DFT results

Compound  Space group  System  Functional  Remark  Surface energy γ [J/m2]
orthorhombic IrY2LaN  Cmcm, orthorhombic  (1 3 0)-oriented surface  DFT (r2SCAN)  -  0.90
monoclinic In7Cu8AcO16  P2/m, monoclinic  (1 4 -1)-oriented surface  DFT (r2SCAN)  -  0.74
triclinic Hf11AuZn12O36  P1, triclinic  (0 1 1)-oriented surface  DFT (r2SCAN)  may be polar  1.35
Hf2Zr2Hg2C3  P-3m1  (0001) surface  DFT (r2SCAN)  -  0.65
Ag16BiTa15O48  R-3  (01-12) surface  DFT (r2SCAN)  -  1.01
Al3TaN4  P3m1  (11-21) surface  DFT (r2SCAN)  -  2.12
rhombohedral Pt2SbP7F24  R3m, rhombohedral  (01-11)-oriented surface  r²SCAN+rVV10  -  0.13
monoclinic ordered AgAlTe1.5Se0.5  C2, monoclinic  (2 0 -1)-oriented surface  r²SCAN+rVV10  -  0.49
cubic SnTe  P213, cubic  (1 0 0)-oriented surface  r²SCAN+rVV10  -  0.36
monoclinic Cu5SiAsS7  P21, monoclinic  (2 0 -1)-oriented surface  DFT (r2SCAN)  -  0.33
HfTaN3  R-3  (01-15) surface  DFT (r2SCAN)  -  1.83
cubic Co16Nb15TiGe12Si4  I-43m, cubic  (3 1 0)-oriented surface, no spin  DFT (r2SCAN)  -  2.77
orthorhombic Hf3O3N2  Cmc21, orthorhombic  (1 1 0)-oriented surface  DFT (r2SCAN)  -  1.22
rhombohedral CuLiO2  R-3m, rhombohedral  (10-11)-oriented surface  r²SCAN+U+rVV10  -  1.46
tetragonal Ni4TiAs2  P42/mnm, tetragonal  (2 0 1)-oriented surface  DFT (r2SCAN)  -  1.55
hexagonal WPN  P-6m2, hexagonal  (0001)-oriented surface  DFT (r2SCAN)  -  1.70
Pr3Nd2Ge3  P63/mcm  (0001) surface  DFT (r2SCAN)  -  0.91
hexagonal SnTi3N2  P63/mmc, hexagonal  (20-21)-oriented surface  DFT (r2SCAN)  -  1.41
monoclinic Ga31Ho16Sb  Cm, monoclinic  (1 1 2)-oriented surface  DFT (r2SCAN)  -  1.09
monoclinic KSiF5  Cm, monoclinic  (1 1 -3)-oriented surface  r²SCAN+rVV10  -  0.14
tetragonal AlPd5Ni4Ti2  P4/mmm, tetragonal  (0 0 1)-oriented surface, no spin  DFT (LDA)  -  2.39
cubic Al16Fe7Ti6  Fm-3m, cubic  (2 1 0)-oriented surface  DFT (r2SCAN)  -  2.02
LuAuAl2  P4/mmm  (100) surface  DFT (PBEsol)  -  1.30
monoclinic InMg2CuSe4  Cm, monoclinic  (0 0 1)-oriented surface  r²SCAN+rVV10  -  0.54
orthorhombic HfCa2O4  Pbca, orthorhombic  (0 0 1)-oriented surface  DFT (r2SCAN)  -  1.00
Cd14TiTe16  P-42m  (111) surface  r²SCAN+rVV10  -  0.38
triclinic Hf12O23  P1, triclinic  (1 0 -1)-oriented surface  DFT (r2SCAN)  may be polar  1.48
tetragonal CuHfSb2  I-42d, tetragonal  (1 1 1)-oriented surface  r²SCAN+rVV10  perhaps lowered by a distortion  0.15
monoclinic Pt4Co5Mn  C2, monoclinic  (0 0 1)-oriented surface  DFT (r2SCAN)  -  1.71
orthorhombic OsScLaBaSiO3  Pbcm, orthorhombic  (1 0 0)-oriented surface  DFT (r2SCAN)  -  0.47
hexagonal Pt8K2Rb  P63/mmc, hexagonal  (10-10)-oriented surface  DFT (r2SCAN)  -  1.03
orthorhombic Zr4O5N2  Amm2, orthorhombic  (1 0 2)-oriented surface  DFT (r2SCAN)  -  1.09